According to r2SCAN, tetragonal ordered GaP0.25As0.5Sb0.25 (#82) (-1% axial strain in the [110] direction) has an elastic strain energy of 0.880 meV per atom and a stress along the uniaxial loading direction (positive for tension) of -1.208 GPa.
At the r2SCAN+D4 level, stibnite antimony(III) sulfide (#62) (+3% (001) biaxial strain) shows an elastic strain energy of 8.222 meV per atom and an average in-plane stress (tensile positive) of 1.699 GPa.
According to PBEsol, trigonal Lu2O2Te (#164) (+1% (10-10) biaxial strain) has an elastic strain energy of 2.284 meV per atom and an average in-plane stress (tensile positive) of 2.073 GPa.
According to LDA, chalcopyrite ZnGeSb2 (#122) (-3% (001) biaxial strain) has an elastic strain energy of 14.48 meV per atom and an average in-plane stress (tensile positive) of -2.955 GPa.
At the r2SCAN+SOC level, Pb2Cd2S3Te (Pm) (+4.5% uniaxial strain along [010], other dimensions held) shows an elastic strain energy of 9.727 meV per atom and a stress along the uniaxial loading direction (positive for tension) of 2.222 GPa.
According to PBEsol, RbCdIrBr4Cl2 (C2) (+3.6% biaxial strain in the (100) plane, other dimensions held) has an elastic strain energy of 8.213 meV per atom and an average in-plane stress (tensile positive) of 1.028 GPa.
At the BEEF-vdW level, 2H graphite (carbon) (under +1.2% shear between [11-20] and [0001]) (remark: doubtful: it relaxed to a cell whose proportions differ from the given one's by over 8%) shows an elastic strain energy of 0.010 meV per atom and a shear stress σs of 0.020 GPa.
According to N12, monoclinic Na2TlInBr4 (#10) (+3% axial strain in the [100] direction) has an elastic strain energy of 1.199 meV per atom and a stress along the uniaxial loading direction (positive for tension) of 0.466 GPa.
At the PBEsol level, rhombohedral lanthanum orthoferrite (-2.4% (0001) biaxial strain) (remark: doubtful) shows an elastic strain energy of 11.05 meV per atom and an average in-plane stress (tensile positive) of -6.815 GPa.
At the PBEsol level, orthorhombic CdBe3S3Se (#25) (-1.5% axial strain in the [100] direction) shows an elastic strain energy of 1.553 meV per atom and a stress along the uniaxial loading direction (positive for tension) of -1.841 GPa.
At the PBEsol level, wurtzite zinc telluride (#186) (+0.75% (10-10) biaxial strain) shows an elastic strain energy of 0.917 meV per atom and an average in-plane stress (tensile positive) of 0.696 GPa.
At the PBEsol level, AuLiCuPSe4 (I-4) (+1.5% uniaxial strain along [001], other dimensions held) shows an elastic strain energy of 0.919 meV per atom and a stress along the uniaxial loading direction (positive for tension) of 0.897 GPa.
At the MACE-MPA-0 (machine-learned potential) level, orthorhombic TaPd5 (#65) (+1.6% (010) biaxial strain) shows an elastic strain energy of 5.626 meV per atom and an average in-plane stress (tensile positive) of 3.468 GPa.
At the r2SCAN level, tetragonal Ga2SiTe (#122) (+1% axial strain in the [001] direction) shows an elastic strain energy of 0.568 meV per atom and a stress along the uniaxial loading direction (positive for tension) of 0.710 GPa.
At the Stillinger-Weber (force field) level, zincblende zinc(II) sulfide (#216) (-1% (111) biaxial strain) shows an elastic strain energy of 1.392 meV per atom and an average in-plane stress (tensile positive) of -1.210 GPa.
At the r2SCAN level, CuAu-ordered Ga0.5Al0.5N (under +2.25% shear between [100] and [001]) shows an elastic strain energy of 3.030 meV per atom and a shear stress σs of 3.949 GPa.
According to PBEsol, BaSr5Si2O10 (Fmm2) (-3.6% biaxial strain in the (001) plane) has an elastic strain energy of 20.55 meV per atom and an average in-plane stress (tensile positive) of -6.518 GPa.
According to PBEsol, Ca2Y2AgAuTe6 (Amm2) (-1% biaxial strain in the (001) plane) has an elastic strain energy of 1.350 meV per atom and an average in-plane stress (tensile positive) of -0.780 GPa.
At the r2SCAN level, tetragonal ordered Hf0.5Zr0.5GeO4 (#119) (-3% (100) biaxial strain) shows an elastic strain energy of 35.51 meV per atom and an average in-plane stress (tensile positive) of -17.07 GPa.
At the PET-OMAD-S (machine-learned potential) level, K2NaInI4 (P2/m) (+1.5% uniaxial strain along [010]) shows an elastic strain energy of 0.321 meV per atom and a stress along the uniaxial loading direction (positive for tension) of 0.170 GPa.
At the PBEsol level, monoclinic ordered Al0.25In0.75P0.75Sb0.25 (#6) (+1.2% axial strain in the [100] direction) shows an elastic strain energy of 0.652 meV per atom and a stress along the uniaxial loading direction (positive for tension) of 0.679 GPa.
At the rev-vdW-DF2 level, monoclinic hafnium trisulfide (HfS3) (#11) (-4.5% axial strain in the [010] direction) shows an elastic strain energy of 21.40 meV per atom and a stress along the uniaxial loading direction (positive for tension) of -7.623 GPa.
According to MEAM (force field), B2 TiCo (#221) (under +2.25% shear between [001] and [110]) has an elastic strain energy of 2.466 meV per atom and a shear stress σs of 2.817 GPa.
According to MACE-MPA-0 (machine-learned potential), rhombohedral manganese metasilicate (MnSiO3) (#148) (+1.6% (0001) biaxial strain, out-of-plane dimension fixed) has an elastic strain energy of 7.946 meV per atom and an average in-plane stress (tensile positive) of 7.790 GPa.
At the PET-OMAD-S (machine-learned potential) level, orthorhombic SnSi5 (#44) (-1.5% axial strain in the [001] direction) shows an elastic strain energy of 1.194 meV per atom and a stress along the uniaxial loading direction (positive for tension) of -1.122 GPa.
At the PET-OMat-S (machine-learned potential) level, WZnAl2 (I-4m2) (-1% biaxial strain in the (001) plane) shows an elastic strain energy of 3.305 meV per atom and an average in-plane stress (tensile positive) of -3.575 GPa.
According to vdW-DF-cx, tetragonal ordered MgSe0.5Te0.5 (#122) (-1.2% (001) biaxial strain) has an elastic strain energy of 1.120 meV per atom and an average in-plane stress (tensile positive) of -0.467 GPa.
According to PET-OMat-S (machine-learned potential), Hg2Zn4S5Se (R3m) (+2% biaxial strain in the (0001) plane, other dimensions held) has an elastic strain energy of 7.274 meV per atom and an average in-plane stress (tensile positive) of 2.419 GPa.
According to GFN1-xTB (tight binding), monoclinic GaAl5P5As (#8) (+1% (001) biaxial strain) has an elastic strain energy of 1.826 meV per atom and an average in-plane stress (tensile positive) of 1.322 GPa.
According to EAM (force field), tetragonal NiCu4 (#87) (+2.4% (001) biaxial strain, out-of-plane dimension fixed) has an elastic strain energy of 12.51 meV per atom and an average in-plane stress (tensile positive) of 6.827 GPa.
At the r2SCAN level, tetragonal ordered PbSe0.25Te0.75 (#123) (+3% (110) biaxial strain, out-of-plane dimension fixed) shows an elastic strain energy of 20.63 meV per atom and an average in-plane stress (tensile positive) of 2.996 GPa.
At the PBEsol level, tetragonal LiBeAs (#129) (-3% (100) biaxial strain) shows an elastic strain energy of 12.99 meV per atom and an average in-plane stress (tensile positive) of -5.068 GPa.